Simulation summary

According to r²SCAN, the As<sub>Se</sub> defect in trigonal vanadium diselenide (VSe<sub>2</sub>) (space group P-3m1) (under +1.5% of biaxial strain in the (0001) plane, 1 in 16) (remark: doubtful) has a cell spin magnetic moment of 0.338 Bohr magnetons.

At the GGA-PBE level, the In<sub>Mo</sub> defect in a sheet of ordered W<sub>0.5</sub>Mo<sub>0.5</sub>S<sub>2</sub> (under +1% of biaxial strain in its plane, 16.7% In) (remark: doubtful) shows a cell spin magnetic moment of 1 Bohr magnetons.

At the LDA level, a neutral N vacancy (site 2 of 4) in Sc3Al2GaN6 (space group R3) (24-atom cell) (remark: doubtful: the moment doesn't fit the electron count, so bands are partly filled on this k-mesh) shows a cell spin magnetic moment of 0.629 Bohr magnetons and a largest single-site spin moment (m<sub>max</sub>) of 0.160 Bohr magnetons.

At the GGA-PBE level, the N<sub>O</sub> defect in tetragonal zinc gallate (ZnGa<sub>2</sub>O<sub>4</sub>) (space group I4<sub>1</sub>/amd) (1 in 16) shows a cell spin magnetic moment of 1 Bohr magnetons and a largest single-site spin moment (m<sub>max</sub>) of 0.394 Bohr magnetons.

According to PBE+D3(BJ), the V<sub>Al</sub><sup>×</sup> defect (site 1 of 3) in trigonal ordered Ga<sub>0.625</sub>Al<sub>0.375</sub>Se<sub>0.75</sub>S<sub>0.25</sub> (space group P3m1) (48-atom cell) (remark: doubtful: the moment doesn't fit the electron count, so bands are partly filled on this k-mesh) has a cell spin magnetic moment of 0.709 Bohr magnetons and a largest single-site spin moment (m<sub>max</sub>) of 0.098 Bohr magnetons.

According to GGA-PBE, the V<sub>Se</sub><sup>×</sup> defect (next to 3 Hf) in trigonal ordered Hf<sub>0.5</sub>Zr<sub>0.5</sub>Se<sub>2</sub> (space group P-3m1) (24-atom cell) (remark: doubtful: the moment doesn't fit the electron count, so bands are partly filled on this k-mesh) has a cell spin magnetic moment of 1.168 Bohr magnetons and a largest single-site spin moment (m<sub>max</sub>) of 0.395 Bohr magnetons.

At the GGA-PBEsol level, the V<sub>Cd</sub><sup>×</sup> defect in tetragonal Mg<sub>2</sub>CdO<sub>3</sub> (space group I4/mmm) (30-atom cell) (remark: doubtful: the moment doesn't fit the electron count, so bands are partly filled on this k-mesh) shows a cell spin magnetic moment of 0.964 Bohr magnetons and a largest single-site spin moment (m<sub>max</sub>) of 0.108 Bohr magnetons.

At the r2SCAN+rVV10 level, the V<sub>Mg</sub><sup>×</sup> defect (site 3 of 4) in monoclinic ordered Mg<sub>0.8</sub>Cd<sub>0.2</sub>Se (space group Cm) (30-atom cell) shows a cell spin magnetic moment of 1.998 Bohr magnetons and a largest single-site spin moment (m<sub>max</sub>) of 0.278 Bohr magnetons.

At the GGA-PBEsol level, the In<sub>Ge</sub> defect (4-fold site) in cubic spinel germanium nitride (1 in 12) (remark: doubtful: the moment doesn't fit the electron count, so bands are partly filled on this k-mesh) shows a cell spin magnetic moment of 0.780 Bohr magnetons and a largest single-site spin moment (m<sub>max</sub>) of 0.042 Bohr magnetons.

According to SCAN, the V<sub>F</sub><sup>×</sup> defect in rhombohedral chromium(III) fluoride (CrF<sub>3</sub>) (space group R-3c) (32-atom cell) has a cell spin magnetic moment of 25 Bohr magnetons and a largest single-site spin moment (m<sub>max</sub>) of 3.216 Bohr magnetons.

At the GGA-PBEsol level, the H<sub>i</sub><sup>×</sup> defect in ReO3-type scandium fluoride (32-atom cell) shows a cell spin magnetic moment of 1 Bohr magnetons and a largest single-site spin moment (m<sub>max</sub>) of 0.371 Bohr magnetons.

At the GGA-PBE level, the Ag<sub>Zn</sub> defect (site 1 of 2) in rhombohedral Zn<sub>2</sub>HfSnO<sub>6</sub> (space group R3) (1 in 8) shows a cell spin magnetic moment of 1 Bohr magnetons and a largest single-site spin moment (m<sub>max</sub>) of 0.365 Bohr magnetons.

According to GGA-PBE, the Fe<sub>Sn</sub> defect in pyrite-type tin dioxide (space group Pa-3) (1 in 8) has a cell spin magnetic moment of 2 Bohr magnetons and a largest single-site spin moment (m<sub>max</sub>) of 1.690 Bohr magnetons.

At the BLYP level, the In<sub>Ge</sub> defect (site 3 of 5) in trigonal Ge<sub>5</sub>Si (space group P-3m1) (10% In) (remark: doubtful) shows a cell spin magnetic moment of 0.114 Bohr magnetons and a largest single-site spin moment (m<sub>max</sub>) of 0.029 Bohr magnetons.

At the GGA-PBE level, the V<sub>Ge</sub><sup>×</sup> defect in rhombohedral ordered CoGe<sub>0.25</sub>Si<sub>0.75</sub> (space group R3) (32-atom cell) (remark: doubtful: the moment doesn't fit the electron count, so bands are partly filled on this k-mesh) shows a cell spin magnetic moment of 3.864 Bohr magnetons and a largest single-site spin moment (m<sub>max</sub>) of 0.452 Bohr magnetons.

At the GGA-PBEsol level, the Ni<sub>Co</sub> defect in rutile cobalt fluoride (1 in 8) shows a cell spin magnetic moment of 1 Bohr magnetons and a largest single-site spin moment (m<sub>max</sub>) of 2.566 Bohr magnetons.

At the GGA-PBE level, the Te<sub>I</sub> defect (3-fold site) in orthorhombic strontium iodide (SrI<sub>2</sub>) (space group Pnma) (1 in 16) shows a cell spin magnetic moment of 1 Bohr magnetons.

At the GGA-PBE level, the Cl<sub>O</sub> defect in magnesium oxide (MgO) (1 in 16) (remark: doubtful) shows a cell spin magnetic moment of 0.101 Bohr magnetons and a largest single-site spin moment (m<sub>max</sub>) of 0.010 Bohr magnetons.

At the GGA-PBEsol level, the Co<sub>Cu</sub> defect in tetragonal SrCu<sub>2</sub>O<sub>2</sub> (space group I4<sub>1</sub>/amd) (12.5% Co) shows a cell spin magnetic moment of 2 Bohr magnetons and a largest single-site spin moment (m<sub>max</sub>) of 1.742 Bohr magnetons.

According to r²SCAN, the V<sub>W</sub><sup>×</sup> defect (site 1 of 2) in monoclinic ordered Mg<sub>0.5</sub>Zn<sub>0.5</sub>WO<sub>4</sub> (space group P2) (24-atom cell) has a cell spin magnetic moment of 6 Bohr magnetons and a largest single-site spin moment (m<sub>max</sub>) of 0.714 Bohr magnetons.

At the GGA-PBEsol level, a neutral Sc-on-Ni antisite in half-Heusler ScNiSb (space group F-43m) (24-atom cell) (remark: doubtful) shows a cell spin magnetic moment of 0.371 Bohr magnetons and a largest single-site spin moment (m<sub>max</sub>) of 0.050 Bohr magnetons.

According to GGA-PBE, the Cr<sub>Ni</sub> defect (site 3 of 3) in monoclinic Rb<sub>4</sub>Pd<sub>3</sub>Ni<sub>3</sub>S<sub>8</sub> (space group C2) (1 in 6) has a cell spin magnetic moment of 4 Bohr magnetons and a largest single-site spin moment (m<sub>max</sub>) of 3.093 Bohr magnetons.

At the r²SCAN level, V substituting for Cr in a sheet of GeCrTe3 (25% V) shows a cell spin magnetic moment of 11 Bohr magnetons and a largest single-site spin moment (m<sub>max</sub>) of 3.344 Bohr magnetons.

At the vdW-DF-cx level, the Ta<sub>Mo</sub> defect in orthorhombic MoCr<sub>2</sub>Si<sub>6</sub> (space group C222) (1 in 4) (remark: doubtful: the moment doesn't fit the electron count, so bands are partly filled on this k-mesh) shows a cell spin magnetic moment of 0.547 Bohr magnetons and a largest single-site spin moment (m<sub>max</sub>) of 0.091 Bohr magnetons.

According to RPBE, the Ti<sub>Nb</sub><sup>×</sup> defect in tetragonal TiNbO<sub>4</sub> (space group P-42<sub>1</sub>m) (24-atom cell) has a cell spin magnetic moment of 2.599 Bohr magnetons and a largest single-site spin moment (m<sub>max</sub>) of 0.363 Bohr magnetons.

According to r²SCAN, the V<sub>Sb</sub><sup>×</sup> defect (next to 1 Ga and 3 In) in rhombohedral ordered In<sub>0.5</sub>Ga<sub>0.5</sub>P<sub>0.5</sub>Sb<sub>0.5</sub> (space group R3m) (32-atom cell) (remark: doubtful) has a cell spin magnetic moment of 0.333 Bohr magnetons and a largest single-site spin moment (m<sub>max</sub>) of 0.022 Bohr magnetons.

According to GGA-PBEsol, the In<sub>Mo</sub> defect in a sheet of molybdenum disulphide (MoS<sub>2</sub>) (1 in 12) (remark: doubtful: the moment doesn't fit the electron count, so bands are partly filled on this k-mesh) has a cell spin magnetic moment of 1.477 Bohr magnetons and a largest single-site spin moment (m<sub>max</sub>) of 0.145 Bohr magnetons.

According to revPBE, Cd substituting for Li in LiSrTiH6 (space group F-43m) (1 in 4) has a cell spin magnetic moment of 5 Bohr magnetons and a largest single-site spin moment (m<sub>max</sub>) of 0.662 Bohr magnetons.

According to GGA-PBEsol, the Co<sub>Cu</sub> defect in sulvanite copper niobium sulfide (1 in 12) has a cell spin magnetic moment of 1.999 Bohr magnetons and a largest single-site spin moment (m<sub>max</sub>) of 1.535 Bohr magnetons.

At the HSEsol level, the Hg<sub>Ga</sub> defect (site 5 of 5) in trigonal ordered In<sub>0.25</sub>Ga<sub>0.625</sub>Al<sub>0.125</sub>Se (space group P3m1) (1 in 20) (remark: doubtful) shows a cell spin magnetic moment of 0.500 Bohr magnetons and a largest single-site spin moment (m<sub>max</sub>) of 0.058 Bohr magnetons.

At the WC level, the V<sub>F</sub><sup>×</sup> defect in trigonal lithium hexafluoroferrate (Li<sub>3</sub>FeF<sub>6</sub>) (space group P-31m) (30-atom cell) shows a cell spin magnetic moment of 14 Bohr magnetons and a largest single-site spin moment (m<sub>max</sub>) of 3.994 Bohr magnetons.

According to GGA-PBE, a neutral Cd vacancy (site 6 of 6) in Cd6SSe4Te (space group P3m1) (36-atom cell) (remark: doubtful: the moment doesn't fit the electron count, so bands are partly filled on this k-mesh) has a cell spin magnetic moment of 1.111 Bohr magnetons and a largest single-site spin moment (m<sub>max</sub>) of 0.162 Bohr magnetons.